DFT results

AlBNAs [P-6m2]
functional: PBE0@PBE
theoretical band gap: 1.56 eV